1. C12H12N2S2 (P21): r2SCAN+rVV10 mean atomic volume 10 Å^3/atom
2. C28H34 (P-1): r2SCAN+rVV10 energy separation ΔE to the next valence band 0.65 eV
3. Y3Sc5 (Pmm2): r²SCAN (ρλ)_max (worst transport axis) 39.5 ×10⁻¹⁶ Ω m², transport spin polarisation -6 %
4. K2PuHfS4 (P2/m): r²SCAN number of electrons in occupied 3p states per K atom 6.0, K 3p-band center vs. E_F (occupied states) -15.54 eV, number of electrons in occupied 6d states per Pu atom 2.0, number of electrons in occupied 5f states per Pu atom 5.5, Pu 5f-band center vs. E_F (occupied states) -0.87 eV, number of electrons in occupied 5d states per Hf atom 2.6
5. AgAuSe (P21): HSE06 computed energy band gap 0.1 eV
6. Y2PdTe (R3m): r2SCAN+rVV10 (ρλ)_max (worst transport axis) 50.0 ×10⁻¹⁶ Ω m²
7. BiMnSnO6 (Pc): r2SCAN+U number of electrons in occupied 6s states per Bi atom 1.0, Bi 6s-band center vs. E_F (occupied states) -10.22 eV, number of electrons in occupied 6p states per Bi atom 1.1, Bi 6p-band center vs. E_F (occupied states) -5.35 eV, number of electrons in occupied 3d states per Mn atom 4.8, Mn 3d-band center vs. E_F (occupied states) -4.08 eV
8. CaAg3Zn2 (Cmcm): r²SCAN calcium electric field gradient (V_zz) 1.52 ×10²¹ V/m², (V_xx − V_yy)/V_zz at the Ca site 0.78, magnitude of e²qQ/h at the Ca site 1.50 MHz, highest Ca NQR frequency 0.301 MHz, zinc electric field gradient (V_zz) -1.69 ×10²¹ V/m², (V_xx − V_yy)/V_zz at the Zn site 0.93
9. Ruddlesden–Popper NaLaTiO4: r²SCAN number of electrons in occupied 2p states per O atom 4.9, occupied O 2p band center relative to the valence band maximum -1.86 eV
10. ScCuGe (Pnma): r²SCAN number of electrons in occupied 4p states per Ge atom 3.6, Ge 4p-band center vs. E_F (occupied states) -3.06 eV
11. YSc2GaC (P4/mmm): r²SCAN reflectance at 450 nm 54 %, reflectance at 550 nm 51 %, reflectance at 633 nm 47 %, reflectance at 650 nm 46 %
12. TiNb2Pd (F-43m): r²SCAN enthalpy of formation -0.2 eV atom⁻¹